Hg2Mg5S4Se3 [R3m, No. 160] (+4.5% biaxial strain in the (11-20) plane) was studied in MVS, where its calculated smallest direct gap equals 1.055 eV.
Within PBEsol, NaAlSiTe4 [I-4, No. 82] is found to have a formation energy of -0.34 eV/atom.
Within PBEsol, V5Tl [Cmmm, No. 65] is found to have a volume of 14.3 Å³/atom.
Within BLYP, TiCrAs2 [Pmc21, No. 26] (on the lattice of TiMoAs2) is found to have a density of states within about 0.2 eV of the Fermi level of 0.663 states/eV per atom.
TiCoNi2 [P4/mmm, No. 123] (+2% biaxial strain in the (001) plane, other dimensions held) was studied in PBEsol, where its density of states within about 0.2 eV of the Fermi level equals 0.833 states/eV per atom, its mean Fermi velocity equals 1.929 10⁵ m/s, its spin polarisation near the Fermi level equals -63.39 %, its largest spin moment on one atom equals 0.613 μB, its magnetocrystalline anisotropy (positive for an easy axis) equals -0.010 meV/atom and its magnetocrystalline anisotropy per volume (positive for an easy axis) equals -0.136 MJ/m³.
MgAu2Ga [Fm-3m, No. 225] was studied in r2SCAN, where its formation energy equals -0.36 eV/atom.
Within LDA, Al2MoO6 [P-31m, No. 162] is found to have a volume of 9.1 Å³/atom.
ordered Hf0.5Zr0.5Se5 [Amm2, No. 38] (-3.6% biaxial strain in the (001) plane, other dimensions held) was studied in PET-OMat-S+D3(BJ) (machine-learned potential), where its energy relative to the unstrained cell equals 24.17 meV/atom and its mean in-plane stress, positive in tension equals -4.611 GPa.
Within HSE06+D3, C8H2Cl4O4 [C2/m, No. 12] is found to have a lattice constant a of 8.256 Å, a lattice constant b of 11.46 Å, a lattice constant c of 5.863 Å, a density of 1.837 g/cm³, a mean distance to the nearest neighbour of 1.337 Å and a β of the conventional cell of 97.81 °.
Within r2SCAN, YPo [Fm-3m, No. 225] (remark: without LO-TO splitting) is found to have a highest zone-center phonon of 147 cm-1.
NiGaSe2 [Pmm2, No. 25] was studied in MACE-MPA-0 (machine-learned potential) (remark: doubtful: it relaxed to a cell whose proportions differ from the given one's by over 8%), where its volume equals 21.3 Å³/atom.
PbSi3C2Ge2 [P-4m2, No. 115] was studied in PBEsol, where its volume equals 16.5 Å³/atom.
Within AM05, Sc4Co3 [R-3m] (on the lattice of Sc4Ir3) is found to have a density of states within about 0.2 eV of the Fermi level of 0.726 states/eV per atom.
C2H8BrN [C2/m, No. 12] (on the lattice of C2H8IN) was studied in rVV10, where its electron effective mass equals 0.90 m_e.
Within vdW-DF2, Sr4CrFeO6 [C2/m, No. 12] (-1.6% uniaxial strain along [001]) is found to have a calculated band gap of 0.00 eV.
La3YLu2O9 [P3m1, No. 156] (+1.5% uniaxial strain along [0001]) was studied in HSE06, where its calculated smallest direct gap equals 5.557 eV, its energy relative to the unstrained cell equals 1.044 meV/atom and its uniaxial stress, positive in tension equals 1.622 GPa.